Holes in chalcopyrite CuBSe$_2$ (No. 122) was studied in HSE06 + spin-orbit coupling, where its thermopower S with 1e+18 carriers/cm³ at 300 K equals 405 μV/K, its thermopower S with 1e+19 carriers/cm³ at 300 K equals 220 μV/K, its thermopower S with 1e+20 carriers/cm³ at 300 K equals 96 μV/K and its thermopower S with 1e+21 carriers/cm³ at 300 K equals 52 μV/K.
Electron carriers in Sr$_5$Sn$_3$ (No. 140) was studied in r2SCAN + spin-orbit coupling (remark: The undoped crystal's own electrons and holes change the coefficient by 10 μV/K or more up to 10²⁰ per cm³ at 300 K, up to 10²⁰ at 600 K and up to 10²⁰ at 900 K, and the second set's often at heavier doping and lower temperature too. Those values hang on the overlap, and on giving electrons and holes the same relaxation time. r2SCAN can close a real gap. HSE06 gives these bands no gap), where its thermopower S with 1e+18 carriers/cm³ at 300 K equals -10 μV/K, its thermopower S with 1e+19 carriers/cm³ at 300 K equals -13 μV/K, its thermopower S with 1e+20 carriers/cm³ at 300 K equals -40 μV/K and its thermopower S with 1e+21 carriers/cm³ at 300 K equals -29 μV/K.
Holes in DyP (dysprosium phosphide) (No. 225) was studied in r2SCAN + spin-orbit coupling (remark: The undoped crystal's own electrons and holes change the coefficient by 10 μV/K or more up to 10²⁰ per cm³ at 300 K, up to 10²¹ at 600 K and up to 10²¹ at 900 K, and the second set's often at heavier doping and lower temperature too. Those values, of which some even have their sign reversed, hang on the overlap, and on giving electrons and holes the same relaxation time. r2SCAN can close a real gap. In the DFT code and without spin-orbit coupling, HSE06 gives these bands no gap), where its thermopower S with 1e+18 carriers/cm³ at 300 K equals -4 μV/K, its thermopower S with 1e+19 carriers/cm³ at 300 K equals -4 μV/K, its thermopower S with 1e+20 carriers/cm³ at 300 K equals -3 μV/K and its thermopower S with 1e+21 carriers/cm³ at 300 K equals 10 μV/K.
Holes in Mg$_3$Hg$_2$Se$_5$ (No. 119) was studied in HSE06 + spin-orbit coupling, where its thermopower S with 1e+18 carriers/cm³ at 300 K equals 516 μV/K, its thermopower S with 1e+19 carriers/cm³ at 300 K equals 323 μV/K, its thermopower S with 1e+20 carriers/cm³ at 300 K equals 158 μV/K and its thermopower S with 1e+21 carriers/cm³ at 300 K equals 43 μV/K.
Within r2SCAN + spin-orbit coupling, electron carriers in Sr$_2$CeO$_4$ (distrontium cerate) (No. 55) (remark: The electrons are so heavy that they may hop rather than move in bands, which the calculation assumes) is found to have a thermopower S with 1e+18 carriers/cm³ at 300 K of -832 μV/K, a thermopower S with 1e+19 carriers/cm³ at 300 K of -634 μV/K, a thermopower S with 1e+20 carriers/cm³ at 300 K of -435 μV/K and a thermopower S with 1e+21 carriers/cm³ at 300 K of -234 μV/K.
Holes in Er$_2$O$_2$(CN$_2$) (No. 164) was studied in HSE06, where its thermopower S with 1e+18 carriers/cm³ at 300 K equals 719 μV/K, its thermopower S with 1e+19 carriers/cm³ at 300 K equals 521 μV/K, its thermopower S with 1e+20 carriers/cm³ at 300 K equals 322 μV/K and its thermopower S with 1e+21 carriers/cm³ at 300 K equals 128 μV/K.
Electron carriers in Sr$_2$Sn (No. 62) was studied in HSE06 + spin-orbit coupling, where its thermopower S with 1e+18 carriers/cm³ at 300 K equals -343 μV/K, its thermopower S with 1e+19 carriers/cm³ at 300 K equals -163 μV/K, its thermopower S with 1e+20 carriers/cm³ at 300 K equals -86 μV/K and its thermopower S with 1e+21 carriers/cm³ at 300 K equals -33 μV/K.
Within r2SCAN + spin-orbit coupling, electron carriers in Sr$_2$Sb$_2$O$_2$Se$_3$ (No. 12) (remark: The undoped crystal's own electrons and holes change the coefficient by 10 μV/K or more up to 10¹⁸ per cm³ at 900 K, and the second set's often at heavier doping and lower temperature too. Those values hang on the gap, and on giving electrons and holes the same relaxation time. r2SCAN usually makes a gap too narrow. HSE06 gives these bands a gap of 1.12 eV) is found to have a thermopower S with 1e+18 carriers/cm³ at 300 K of -474 μV/K, a thermopower S with 1e+19 carriers/cm³ at 300 K of -284 μV/K, a thermopower S with 1e+20 carriers/cm³ at 300 K of -130 μV/K and a thermopower S with 1e+21 carriers/cm³ at 300 K of -39 μV/K.